DFT-r2SCAN predicts that Mg$_{2}$SrGe (#63) has a density of 3.39 g/cc, an E$_{hull}$ (compound itself excluded from the hull) of 61 meV per atom, a cohesive energy (E$_{coh}$) of 2.69 eV per atom and a DOS(E$_{F}$) of 0.39 per eV per atom.

r2SCAN+rVV10 gives Fr4Sr3CaBi4 (Pm) a cell volume per atom of 45.1 A^3/atom.

DFT-r2SCAN gives RhPd$_{3}$Se$_{4}$ (#10) (remark: the magnetic order is undecided) a magnetic moment of 0.05 μ_B/atom.

DFT-r2SCAN gives CoNbB (#189) a cell volume per atom of 11.0 A^3/atom.

DFT-r2SCAN gives the (10-11) surface of Zr6MnRu3Al2O2 (R-3m) a surface energy σ of 1.98 J m-2.

r2SCAN+rVV10 gives CdCuSi$_{3}$As$_{5}$ (#4) a magnetic moment of 0.00 μ_B/atom.

DFT-r2SCAN gives TiCa$_{3}$BaAs$_{4}$ (#218) a cell volume per atom of 28.2 A^3/atom.

r2SCAN+rVV10 gives the (210) surface of Ca2SnS4 (Fd-3m) a surface energy σ of 0.70 J m-2.

r2SCAN+U predicts that Mo$_{2}$Cu$_{3}$O$_{9}$ (#2) (remark: not an altermagnet) has a current spin polarization along the optimal direction of 0.00 %, a maximum altermagnetic splitting ΔE$_{max}$ of 0.00 eV and an average AM spin splitting of 0.000 eV.

DFT-r2SCAN predicts that Sn$_{5}$ZnCu$_{2}$Ca$_{4}$ (#6) has a cell volume per atom of 24.0 A^3/atom.

DFT-r2SCAN gives CoCuSe$_{2}$ (#160) (NM calculation) a cell volume per atom of 18.9 A^3/atom.

DFT-r2SCAN predicts that TaHf$_{4}$BC$_{4}$ (#87) has a bulk modulus B$_{0}$ of 248 GPa.